Calculated properties

| compound | space group | functional | result |
|---|---|---|---|
| InWO4 | C2/m | r²SCAN with independent particles and G0W0's gap | independent-particle electronic dielectric constant 5.46; photovoltaic efficiency limit for an absorber thickness of 500 nm 10.7 %; linear absorption coefficient at a wavelength of 589 nm 0.00 per μm |
| barium iron scandium oxide (Ba₂FeScO₆) | P6₃mc | r²SCAN+U with independent particles and r²SCAN+U's gap | independent-particle electronic dielectric constant 6.54; linear absorption coefficient at a wavelength of 589 nm 21.23 per μm; photovoltaic efficiency limit for an absorber thickness of 50 nm 17.5 % |
| strontium copper oxide (SrCu₂O₃) | Cmmm | r²SCAN+U with independent particles and r²SCAN+U's gap | independent-particle electronic dielectric constant 6.00; linear absorption coefficient at a wavelength of 589 nm 29.02 per μm |
| YSiBr₅ | P2₁/m | r²SCAN with independent particles and HSE06's gap | independent-particle electronic dielectric constant 3.38; photovoltaic efficiency limit for an absorber thickness of 500 nm 9.8 %; linear absorption coefficient at a wavelength of 589 nm 0.00 per μm |